{"formula": "Pt4SiGe", "sg": "Cmmm", "xc": "DFT-PBEsol", "remark": "doubtful: it includes the strain energy of another functional's geometry", "enthalpy of mixing ΔH_mix from the I4/mmm end members Pt2Si and Pt2Ge [meV per atom]": 7.010}